PBEsol run on Hf4CuZn in P4/mcc (remark: without LO-TO splitting) finished: highest phonon wavenumber at q = 0 (without LO–TO splitting) = 286 cm^-1
MACE-MPA-0 (machine-learned potential) run on trigonal ordered Sn0.5Si1.5GeC in P3m1, #156 (remark: without LO-TO splitting) finished: highest phonon wavenumber at q = 0 (without LO–TO splitting) = 646 cm^-1
PBEsol run on Pd5Au in C2/m (remark: without LO-TO splitting) finished: highest phonon wavenumber at q = 0 (without LO–TO splitting) = 223 cm^-1
EAM (force field) run on Mg2Zr2Ti in I4/mmm (remark: without LO-TO splitting) finished: highest phonon wavenumber at q = 0 (without LO–TO splitting) = 291 cm^-1
PBEsol run on FePt3Ga in C2/c (remark: without LO-TO splitting) finished: highest phonon wavenumber at q = 0 (without LO–TO splitting) = 239 cm^-1
PBEsol run on Pd4As in P-421c (remark: without LO-TO splitting) finished: highest phonon wavenumber at q = 0 (without LO–TO splitting) = 248 cm^-1
PET-MAD-S 1.6 (machine-learned potential) run on Cs2Li3At5 in C2/m (remark: doubtful: it relaxed to a cell whose proportions differ from the given one's by over 8%; without LO-TO splitting) finished: highest phonon wavenumber at q = 0 (without LO–TO splitting) = 286 cm^-1
PET-OMat-S (machine-learned potential) run on orthorhombic ordered Cd0.6Hg0.4S0.8Te0.2 in Imm2, #44 (remark: without LO-TO splitting) finished: highest phonon wavenumber at q = 0 (without LO–TO splitting) = 254 cm^-1
PBEsol run on orthorhombic BaMgSnAs2 in Cmc21, #36 (remark: without LO-TO splitting) finished: highest phonon wavenumber at q = 0 (without LO–TO splitting) = 270 cm^-1
PBEsol run on orthorhombic Hf2Zn3 in Cmcm, #63 (remark: without LO-TO splitting) finished: highest phonon wavenumber at q = 0 (without LO–TO splitting) = 263 cm^-1
PBEsol run on Ti2NbCo3 in Imma (remark: without LO-TO splitting) finished: highest phonon wavenumber at q = 0 (without LO–TO splitting) = 318 cm^-1
PBEsol run on tetragonal Hf4MnFe3 in P4/mmm, #123 (remark: without LO-TO splitting) finished: highest phonon wavenumber at q = 0 (without LO–TO splitting) = 253 cm^-1